## Si5GeC4 (Cm)
DFT-PBEsol results
remark: doubtful: it includes the strain energy of another functional's geometry
energy of mixing from Si3C2 and Ge3C2 in the Cm structure: 70.55 meV/atom

## SiGe₅C₄ (Cm)
DFT-r2SCAN results
remark: doubtful: it includes the strain energy of another functional's geometry
energy of mixing from Si3C2 and Ge3C2 in the Cm structure: 52.93 meV/atom